Crystal & Symmetry & Theory & Density of states within about 0.2 eV of the Fermi energy [states/eV per atom] \\
\hline
C$_3$SiTiV & P3m1 & DFT-HSE06 & 0.256 \\